DFT results

formula & symmetry & system & functional & result \\
\hline
Ga$_5$N$_4$Sb & No. 44 & on the lattice of Ga5N4As & r2SCAN & lowest optical phonon frequency at Γ (imaginary shown as negative) 62.36 cm^-1 \\
CuBO$_2$ & No. 12 & - & PBEsol & lowest optical phonon frequency at Γ (imaginary shown as negative) 131.2 cm^-1; Tr(κ$_L$)/3 at 300 K 37.99 W/m·K; κ$_l$,avg (300 K, no isotope scattering) 38.86 W/m·K \\
SrRhGa & No. 129 & -1.5% biaxial strain in the (001) plane & HSE06 & lowest optical phonon frequency at Γ (imaginary shown as negative) 91.99 cm^-1 \\
Sc3Bi2Se & Immm & - & HSE06 & lowest optical phonon frequency at Γ (imaginary shown as negative) 49.88 cm^-1 \\
In3Al2P2Sb3 & R3m & on the lattice of In3Al2As2Sb3 & PBEsol & lowest optical phonon frequency at Γ (imaginary shown as negative) 27.43 cm^-1 \\
FeAuBi$_3$ & No. 11 & - & PET-OMat-S (machine-learned potential) & lowest optical phonon frequency at Γ (imaginary shown as negative) 28.60 cm^-1 \\
Cr$_3$VCN & No. 44 & - & PBEsol & lowest optical phonon frequency at Γ (imaginary shown as negative) 106.5 cm^-1 \\
Al5N2P3 & R3m & - & PBEsol & lowest optical phonon frequency at Γ (imaginary shown as negative) 69.43 cm^-1 \\
CaAuH$_3$ & No. 160 & - & PBEsol & lowest optical phonon frequency at Γ (imaginary shown as negative) -193.8 cm^-1 \\
Ca$_2$ScIO$_6$ & No. 146 & - & SevenNet-0 (machine-learned potential) & lowest optical phonon frequency at Γ (imaginary shown as negative) 137.6 cm^-1 \\
Ba$_2$LaTaO$_6$ & No. 12 & - & PBEsol & lowest optical phonon frequency at Γ (imaginary shown as negative) 64.80 cm^-1; mean high-frequency relative permittivity 4.735; polarization-averaged long-wavelength refractive index 2.176 \\
ordered In$_{0.75}$Ga$_{0.25}$Sb & No. 6 & - & PET-MAD-S 1.6+D3(BJ) (machine-learned potential) & lowest optical phonon frequency at Γ (imaginary shown as negative) 32.76 cm^-1 \\
1T-hafnium disulfide & - & +1.5% biaxial strain in the (0001) plane & r²SCAN+D3(BJ) & lowest optical phonon frequency at Γ (imaginary shown as negative) 154.8 cm^-1 \\
NaGaSi & P63/mmc & - & LDA & lowest optical phonon frequency at Γ (imaginary shown as negative) 32.70 cm^-1 \\
Ge4SnSSe4 & R3m & +1.5% uniaxial strain along [1-100] & PET-MAD-S 1.6 (machine-learned potential) & lowest optical phonon frequency at Γ (imaginary shown as negative) 36.84 cm^-1 \\
Ag$_2$CdSnBr$_6$ & No. 146 & - & r2SCAN & lowest optical phonon frequency at Γ (imaginary shown as negative) 37.29 cm^-1; mean high-frequency relative permittivity 4.909; polarization-averaged long-wavelength refractive index 2.216 \\